Calculated properties

Task: estimate the EV93 result for orthorhombic SrHfSe3 (Cmcm).
Answer: direction-averaged hole mass mh (harmonic mean) 0.516 m_e

Q: What does WC give for tetragonal ordered Zr0.5Ti0.5NiSi (P-4m2) (remark: doubtful)?
A: The direction-averaged hole mass mh (harmonic mean) is 0.994 m_e.

Q: What does DFT-r2SCAN give for tetragonal Al2SSe2 (I41md) (at 4 GPa)?
A: The direction-averaged hole mass mh (harmonic mean) is 0.463 m_e.

Q: What does DFT-PBEsol give for rhombohedral Al3PO7 (R3m)?
A: The direction-averaged hole mass mh (harmonic mean) is 2.771 m_e, the polycrystalline shear modulus in the Voigt-Reuss-Hill approximation is 88.72 GPa, the VRH-averaged elastic modulus E is 228.4 GPa, the c11 is 286.5 GPa and the c12 is 114.8 GPa.

Q: What does rev-vdW-DF2 give for CF4 (Cmc21) (at 1 GPa) (remark: doubtful)?
A: The direction-averaged hole mass mh (harmonic mean) is 6.457 m_e.

Q: What does DFT-r2SCAN give for hexagonal GaSeF (P63mc)?
A: The direction-averaged hole mass mh (harmonic mean) is 0.173 m_e.

Q: What does DFT-r2SCAN give for TiSi4C5 (R3m) (+1% uniaxial strain along [1-100])?
A: The direction-averaged hole mass mh (harmonic mean) is 0.835 m_e, the E_strained − E_unstrained is 1.358 meV atom⁻¹ and the longitudinal stress in uniaxial tension (+) or compression (−) is 4.087 GPa.

Q: What does DFT (LDA) give for monoclinic ordered GeS0.25Se0.75 (Pm)?
A: The direction-averaged hole mass mh (harmonic mean) is 1.477 m_e.